We ran HSE on Sr11Lu24HgO48 [Imm2] and found that its calculated band gap with spin-orbit coupling is 3.75 eV.